Relaxed structures from a DFT study of an ordered monolayer of the alcohol C8H18O (R-OH → RO* + ½ H2, R = octyl) on bare Ni(111)

They can include metastable forms, forms that only their symmetry keeps from distorting, and reference structures, such as a clean host or a free molecule. Many lattices were held, and may come from another functional. Learned potentials proposed many of the starting structures, and made any amorphous part.

A slab (16 C, 34 H, 28 Ni and 2 O atoms, net moment 18 μB), relaxed in rev-vdW-DF2 with the first 14 atoms held:
80
Lattice="-8.576 -2.122 0 0 -4.244 0 0 0 36" pbc="T T F"
Ni -6.126 -4.951 1
Ni -3.675 -4.951 1
Ni -7.351 -2.829 1
Ni -4.901 -2.829 1
Ni -2.45 -2.829 1
Ni 0 -2.829 1
Ni -1.225 -0.707 1
Ni -7.351 -5.659 3.001
Ni -6.126 -3.537 3.001
Ni -3.675 -3.537 3.001
Ni -1.225 -3.537 3.001
Ni -4.901 -1.415 3.001
Ni -2.45 -1.415 3.001
Ni 0 -1.415 3.001
Ni -2.459 -4.267 5.047
Ni -7.335 -4.25 5.036
Ni -4.897 -4.231 5.041
Ni 0 -4.228 5.028
Ni -6.139 -2.13 5.032
Ni -3.682 -2.117 5.003
Ni -1.221 -2.123 4.991
Ni -6.125 -4.945 7.046
Ni -7.346 -2.812 7.05
Ni -4.891 -2.843 7.038
Ni -2.451 -2.841 6.959
Ni -0.009 -2.836 7.036
Ni -1.257 -0.694 7.026
Ni -3.628 -4.93 7.105
O -4.902 -1.455 8.42
O -0.092 -1.428 8.407
H -1.573 -2.13 9.649
C -0.675 -1.488 9.719
C -5.243 -1.585 9.808
H -6.176 -2.178 9.85
H -1.011 -0.468 9.997
H -3.79 -3.147 10.133
H -5.467 -4.82 10.197
H -7.876 -5.113 10.371
C -4.171 -2.252 10.664
C -8.293 -4.163 10.751
H -3.318 -1.562 10.794
H -7.446 -3.466 10.881
H -5.569 -3.375 11.867
H -1.184 -3.067 11.947
C -4.763 -2.635 12.027
C -0.423 -2.276 12.084
H -0.981 -1.364 12.378
H -5.258 -1.746 12.465
H -3.22 -4.046 12.614
H -7.426 -5.643 12.887
C -3.782 -3.199 13.057
C -8.055 -4.792 13.216
H -3.03 -2.43 13.313
H -7.361 -3.955 13.42
H -5.198 -4.478 14.076
H -0.861 -3.926 14.297
C -4.49 -3.667 14.331
C -0.207 -3.056 14.501
H -5.113 -2.837 14.719
H -0.883 -2.231 14.801
H -2.915 -0.722 15.063
H -7.136 -2.054 15.339
C -3.562 -4.151 15.447
C -7.844 -5.507 15.659
H -2.878 -3.333 15.739
H -7.226 -4.62 15.892
H -4.99 -5.473 16.379
C -4.322 -4.647 16.678
H -0.606 -0.492 16.678
C -8.571 -5.97 16.921
H -4.983 -3.837 17.04
H -0.71 -3.063 17.234
H -2.746 -1.676 17.491
H -6.915 -2.842 17.799
C -3.421 -0.869 17.821
C -7.631 -2.05 18.081
H -2.794 -4.29 18.201
H -7.045 -5.409 18.38
H -4.014 -1.256 18.665
H -8.185 -2.401 18.965

A slab (16 C, 34 H, 28 Ni and 2 O atoms, net moment 18.1 μB), relaxed in rev-vdW-DF2 with the first 14 atoms held:
80
Lattice="-8.576 -2.122 0 0 -4.244 0 0 0 36" pbc="T T F"
Ni -6.126 -4.951 1
Ni -3.675 -4.951 1
Ni -7.351 -2.829 1
Ni -4.901 -2.829 1
Ni -2.45 -2.829 1
Ni 0 -2.829 1
Ni -1.225 -0.707 1
Ni -7.351 -5.659 3.001
Ni -6.126 -3.537 3.001
Ni -3.675 -3.537 3.001
Ni -1.225 -3.537 3.001
Ni -4.901 -1.415 3.001
Ni -2.45 -1.415 3.001
Ni 0 -1.415 3.001
Ni -8.572 -6.365 5.01
Ni -4.915 -4.233 5.032
Ni -2.449 -4.241 4.992
Ni -6.121 -2.126 4.997
Ni -3.669 -2.141 5.046
Ni -1.225 -2.109 5.039
Ni -7.361 -4.257 5.058
Ni -3.673 -4.938 6.948
Ni -6.135 -4.977 7.048
Ni -7.341 -2.859 6.998
Ni -1.226 -0.718 7.025
Ni -8.547 -4.931 7.078
Ni -4.889 -2.829 7.112
Ni -2.484 -2.814 7.07
O -1.24 -3.571 8.395
O -5.83 -1.918 8.562
H -4.462 -4.835 9.408
C -5.312 -5.481 9.716
C -1.432 -3.743 9.806
H -2.335 -4.369 9.942
H -8.534 -3.185 9.928
H -6.108 -4.803 10.083
H -1.637 -2.747 10.245
H -7.945 -5.836 10.433
H -4.025 -2.793 10.45
C -0.239 -0.148 10.488
C -4.873 -2.186 10.815
H -5.695 -2.887 11.04
H -3.698 -4.915 11.82
C -0.58 -0.484 11.942
H -1.431 -1.192 11.959
C -4.48 -1.41 12.074
H -7.608 -4.095 12.224
H -5.348 -5.058 12.415
H -0.941 -3.814 12.456
C -8.003 -3.201 12.749
H -7.168 -2.476 12.793
H -3.12 -2.882 12.903
C -3.992 -2.282 13.23
H -4.778 -3.015 13.491
H -0.674 -2.198 14.113
C -8.423 -3.586 14.167
H -2.783 -0.789 14.221
H -6.862 -5.046 14.513
C -3.619 -1.469 14.469
H -4.467 -5.057 14.74
H -0.27 -0.573 14.673
C -7.296 -4.161 15.022
H -6.475 -3.42 15.096
H -2.432 -3.018 15.419
C -3.245 -2.315 15.685
H -4.108 -2.952 15.963
H -8.561 -5.309 16.341
C -7.75 -4.56 16.426
H -1.919 -0.898 16.625
H -6.143 -1.743 16.814
H -8.202 -3.683 16.925
C -2.823 -1.477 16.891
H -3.606 -4.972 17.097
C -6.623 -5.116 17.293
H -5.841 -4.356 17.458
H -1.765 -3.037 18.001
C -2.561 -2.29 18.156
H -6.991 -5.436 18.281
H -3.467 -2.834 18.472
H -2.255 -1.641 18.992

A slab (16 C, 34 H, 28 Ni and 2 O atoms, net moment 18.2 μB), relaxed in rev-vdW-DF2 with the first 14 atoms held:
80
Lattice="-8.576 -2.122 0 0 -4.244 0 0 0 36" pbc="T T F"
Ni -6.126 -4.951 1
Ni -3.675 -4.951 1
Ni -7.351 -2.829 1
Ni -4.901 -2.829 1
Ni -2.45 -2.829 1
Ni 0 -2.829 1
Ni -1.225 -0.707 1
Ni -7.351 -5.659 3.001
Ni -6.126 -3.537 3.001
Ni -3.675 -3.537 3.001
Ni -1.225 -3.537 3.001
Ni -4.901 -1.415 3.001
Ni -2.45 -1.415 3.001
Ni 0 -1.415 3.001
Ni -4.899 -4.233 5.036
Ni -0.003 -4.244 4.993
Ni -6.135 -2.119 5.014
Ni -3.676 -2.119 4.988
Ni -1.213 -2.119 5.027
Ni -2.453 -4.267 5.051
Ni -7.337 -4.248 5.067
Ni -7.371 -2.832 7.047
Ni -4.909 -2.814 6.992
Ni -2.451 -2.828 6.959
Ni -6.141 -4.923 7.075
Ni -3.633 -4.937 7.076
Ni -0.015 -2.841 7.051
Ni -1.242 -0.71 7.091
O -4.812 -1.462 8.438
O -0.007 -0.121 8.502
H -3.646 -2.816 9.461
H -7.848 -3.741 9.709
C -4.445 -2.085 9.686
C -8.506 -2.862 9.806
H -5.324 -2.651 10.05
H -0.94 -1.108 10.075
H -3.159 -4.722 10.291
H -7.102 -5.624 10.479
C -3.946 -1.113 10.74
C -7.97 -6.176 10.886
H -4.762 -4.685 11.065
H -0.157 -3.301 11.156
H -2.565 -2.546 11.568
H -6.771 -3.462 11.819
C -3.377 -1.886 11.932
C -7.541 -2.727 12.123
H -4.154 -2.563 12.336
H -8.395 -3.327 12.495
H -2.067 -4.571 12.668
H -6.188 -5.461 12.882
C -2.837 -1.016 13.065
C -6.989 -1.877 13.268
H -3.647 -4.616 13.456
H -7.781 -5.446 13.645
H -1.443 -2.49 13.808
H -5.639 -3.379 14.036
C -2.245 -1.84 14.208
C -6.435 -2.713 14.422
H -3.019 -2.528 14.598
H -7.227 -3.385 14.803
H -0.917 -0.312 14.977
H -5.102 -5.437 15.197
C -1.687 -1.007 15.362
C -5.875 -1.886 15.58
H -2.491 -4.612 15.774
H -6.675 -5.487 15.994
H -0.286 -2.491 16.063
H -4.467 -3.362 16.281
C -1.089 -1.857 16.483
C -5.279 -2.738 16.699
H -1.858 -2.558 16.853
H -6.043 -3.448 17.061
H -8.327 -2.469 17.324
H -3.959 -1.222 17.558
C -0.538 -1.045 17.654
C -4.743 -1.929 17.879
H -1.331 -0.447 18.133
H -5.544 -5.584 18.355
H -0.104 -1.7 18.426
H -4.307 -2.584 18.65

A slab (8 C, 17 H, 16 Ni and 1 O atoms, net moment 10.5 μB), relaxed in rev-vdW-DF2 with the first 8 atoms held:
42
Lattice="-2.4503 4.244 0 -4.9006 0 0 0 0 36" pbc="T T F"
Ni -4.901 1.415 1
Ni -2.45 1.415 1
Ni -6.126 3.537 1
Ni -3.675 3.537 1
Ni -3.675 0.707 3.001
Ni -1.225 0.707 3.001
Ni -4.901 2.829 3.001
Ni -2.45 2.829 3.001
Ni -6.12 2.126 5.003
Ni -3.681 2.126 4.998
Ni -4.903 4.238 5
Ni -4.898 0 5.097
Ni -2.452 1.416 6.94
Ni -4.899 1.384 7.077
Ni -6.16 3.552 7.098
Ni -3.657 3.555 7.063
O -4.881 2.824 8.398
C -4.63 2.799 9.811
H -4.804 0.672 9.852
H -3.535 2.864 9.955
H -5.088 3.704 10.256
H -1.363 1.515 10.407
C -5.158 1.531 10.458
C -4.666 1.403 11.9
H -3.56 1.468 11.905
H -2.306 3.489 11.983
H -5.018 2.267 12.497
H -1.286 0.049 12.642
C -0.181 0.109 12.595
H -3.392 0.047 13.938
C -6.946 4.227 14.001
H -2.127 2.067 14.116
H -4.811 0.853 14.608
C -2.432 2.94 14.726
H -3.535 2.88 14.806
H -5.612 2.872 16.029
C -1.813 2.825 16.12
H -1.92 0.654 16.285
H -7.004 3.707 16.719
C -2.214 1.55 16.856
H -3.306 1.504 17.001
H -1.741 1.487 17.849

A slab (8 C, 17 H, 16 Ni and 1 O atoms, net moment 10.4 μB), relaxed in rev-vdW-DF2 with the first 8 atoms held:
42
Lattice="-4.9006 0 0 0 -4.244 0 0 0 36" pbc="T T F"
Ni -2.45 -2.829 1
Ni 0 -2.829 1
Ni -3.675 -0.707 1
Ni -1.225 -0.707 1
Ni -3.675 -3.537 3.001
Ni -1.225 -3.537 3.001
Ni -2.45 -1.415 3.001
Ni 0 -1.415 3.001
Ni -2.449 -4.239 4.999
Ni 0 -4.237 5.001
Ni -1.224 -2.108 5.048
Ni -3.676 -2.144 5.065
Ni -3.674 -0.711 6.971
Ni -1.222 -0.705 7.03
Ni -4.862 -2.8 7.104
Ni -2.486 -2.807 7.086
O -1.243 -3.546 8.402
C -1.385 -3.706 9.821
H -4.589 -0.768 9.9
H -2.183 -0.209 9.991
H -1.725 -2.738 10.243
H -4.245 -3.342 10.403
C -0.091 -4.155 10.477
C -0.32 -0.311 11.936
H -1.041 -1.15 11.97
H -3.435 -1.52 12.117
H -0.806 -3.72 12.48
H -3.249 -4.107 12.715
C -3.952 -0.718 12.683
H -0.025 -2.07 14.059
C -4.237 -1.204 14.104
H -2.433 -2.377 14.343
H -4.785 -0.414 14.655
C -2.992 -1.597 14.898
H -2.31 -0.729 14.971
H -4.01 -2.971 16.215
C -3.319 -2.112 16.301
H -1.516 -3.307 16.574
H -3.875 -1.332 16.853
C -2.087 -2.525 17.102
H -1.409 -1.671 17.261
H -2.362 -2.923 18.092

A slab (8 C, 17 H, 16 Ni and 1 O atoms, net moment 10.6 μB), relaxed in rev-vdW-DF2 with the first 8 atoms held:
42
Lattice="-2.4503 4.244 0 -4.9006 0 0 0 0 36" pbc="T T F"
Ni -4.901 1.415 1
Ni -2.45 1.415 1
Ni -6.126 3.537 1
Ni -3.675 3.537 1
Ni -3.675 0.707 3.001
Ni -1.225 0.707 3.001
Ni -4.901 2.829 3.001
Ni -2.45 2.829 3.001
Ni -2.452 0.001 5.003
Ni -3.663 2.126 5.024
Ni -1.237 2.13 5.031
Ni -2.449 4.231 5.028
Ni -4.901 1.415 6.954
Ni -2.452 1.435 7.087
Ni -6.15 3.529 7.095
Ni -3.668 3.527 7.062
O -4.879 4.24 8.434
H -4.628 2.039 9.789
C -4.636 4.178 9.847
H -1.105 0.107 10.005
H -2.74 0.762 10.33
H -6.147 2.736 10.385
C -5.046 2.838 10.435
H -4.637 0.522 11.931
C -4.541 2.683 11.872
H -3.435 2.749 11.872
H -4.891 3.537 12.485
H -1.164 1.326 12.597
C -4.959 1.381 12.551
H -3.275 1.279 13.905
C -4.38 1.232 13.959
H -2.041 3.317 14.051
H -4.686 2.1 14.574
H -3.448 4.141 14.727
C -7.244 4.187 14.666
H -5.55 4.08 16.005
C -6.654 4.044 16.07
H -1.88 1.871 16.194
H -4.499 0.672 16.68
C -2.183 2.759 16.772
H -3.279 2.719 16.885
H -1.741 2.673 17.777

A slab (8 C, 17 H, 20 Ni and 1 O atoms, net moment 12.8 μB), relaxed in rev-vdW-DF2 with the first 10 atoms held:
46
Lattice="-6.1257 2.122 0 0 -4.244 0 0 0 36" pbc="T T F"
Ni -2.45 -2.829 1
Ni 0 -2.829 1
Ni -3.675 -0.707 1
Ni -1.225 -0.707 1
Ni -4.901 1.415 1
Ni -1.225 -3.537 3.001
Ni -4.901 -1.415 3.001
Ni -2.45 -1.415 3.001
Ni 0 -1.415 3.001
Ni -3.675 0.707 3.001
Ni -3.66 -2.136 5.034
Ni -1.23 -2.113 5.046
Ni -4.918 -0.014 5.026
Ni -2.454 0.003 5.011
Ni -0.003 0.001 5.006
Ni -3.701 -0.72 6.994
Ni -1.232 -0.717 7.026
Ni -4.887 1.399 6.989
Ni -2.505 -2.807 7.101
Ni -6.089 -0.688 7.069
O -1.217 -3.556 8.382
H -5.629 1.208 9.503
C -1.075 -3.735 9.801
H -5.067 -1.384 9.79
C -5.812 -2.133 10.124
H -1.859 -0.2 10.132
H -1.264 -2.758 10.287
H -3.999 0.376 11.237
H -3.46 -2.217 11.562
C -5.605 1.777 11.598
H -0.22 -1.105 11.918
C -4.195 1.259 11.876
H -5.799 -1.572 12.22
H -2.342 -0.493 13.021
H -1.821 -3.075 13.326
C -3.967 0.899 13.341
H -4.699 0.125 13.646
C -2.556 0.401 13.64
H -4.182 -2.461 13.972
H -0.678 -1.324 14.818
H -0.176 -3.896 15.15
C -2.337 0.061 15.114
H -3.068 -0.712 15.419
C -0.919 -0.425 15.409
H -2.562 -3.292 15.728
H -0.785 -0.675 16.473

A slab (8 C, 17 H, 20 Ni and 1 O atoms, net moment 12.9 μB), relaxed in rev-vdW-DF2 with the first 10 atoms held:
46
Lattice="-6.1257 2.122 0 0 -4.244 0 0 0 36" pbc="T T F"
Ni -2.45 -2.829 1
Ni 0 -2.829 1
Ni -3.675 -0.707 1
Ni -1.225 -0.707 1
Ni -4.901 1.415 1
Ni -1.225 -3.537 3.001
Ni -4.901 -1.415 3.001
Ni -2.45 -1.415 3.001
Ni 0 -1.415 3.001
Ni -3.675 0.707 3.001
Ni -3.674 -2.128 4.993
Ni -1.22 -2.117 5.016
Ni -4.907 -0.003 5.013
Ni -2.433 -0.012 5.034
Ni -0.012 -4.227 5.05
Ni -2.484 -2.864 6.986
Ni -3.681 -0.716 6.991
Ni -4.874 1.444 6.973
Ni -0.008 -2.817 7.096
Ni -1.262 -0.736 7.126
O -0.589 -1.791 8.639
H -5.171 1.738 8.942
H -4.326 -0.578 9.468
C -5.788 0.989 9.517
H -0.254 -0.531 10.234
C -4.829 0.055 10.229
H -3.198 -2.779 10.28
H -5.384 -0.622 10.904
C -3.771 0.846 10.999
H -2.292 -0.725 11.092
H -4.267 -2.692 11.691
H -1.199 -2.83 11.842
C -2.8 -0.031 11.787
H -3.363 -0.667 12.496
C -1.765 -3.457 12.557
H -0.253 -0.755 12.721
H -2.287 -2.748 13.226
C -0.793 -0.052 13.384
H -5.373 -0.671 13.452
H -1.363 -0.685 14.091
C -5.909 -1.329 14.161
H -4.318 1.424 14.308
H -0.33 -2.774 14.841
C -4.894 -2.144 14.962
H -4.176 -1.488 15.481
H -5.391 1.478 15.723

A slab (8 C, 17 H, 20 Ni and 1 O atoms, net moment 12.8 μB), relaxed in rev-vdW-DF2 with the first 10 atoms held:
46
Lattice="-6.1257 2.122 0 0 -4.244 0 0 0 36" pbc="T T F"
Ni -2.45 -2.829 1
Ni 0 -2.829 1
Ni -3.675 -0.707 1
Ni -1.225 -0.707 1
Ni -4.901 1.415 1
Ni -1.225 -3.537 3.001
Ni -4.901 -1.415 3.001
Ni -2.45 -1.415 3.001
Ni 0 -1.415 3.001
Ni -3.675 0.707 3.001
Ni -3.676 -2.122 5.009
Ni -1.227 -2.119 5.016
Ni -4.887 -0.014 5.026
Ni -2.449 0.013 5.05
Ni -0.021 -0.015 5.035
Ni -6.107 -0.718 6.994
Ni -4.923 1.402 6.991
Ni -2.454 -2.835 7.055
Ni -3.715 -0.685 7.061
Ni -1.183 -0.684 7.099
O -2.469 -1.408 8.403
H -4.278 -0.054 9.723
H -4.706 -1.765 9.829
C -2.594 -1.362 9.84
H -2.296 -2.349 10.243
C -4.015 -1 10.237
H -1.875 -0.609 10.217
H -5.843 0.569 11.535
H -0.244 -3.234 11.683
C -4.223 -0.845 11.742
C -5.64 -0.376 12.077
H -3.494 -0.115 12.148
H -4.017 -1.802 12.261
H -1.351 -0.848 13.353
H -1.906 -2.519 13.523
C -5.879 -0.168 13.571
C -1.159 -1.792 13.902
H -5.136 0.556 13.961
H -5.689 -1.115 14.112
H -3.004 -0.112 15.196
H -3.557 -1.791 15.384
C -1.387 -1.563 15.396
C -2.795 -1.064 15.714
H -0.641 -0.836 15.769
H -1.192 -2.504 15.943
H -2.938 -0.897 16.793
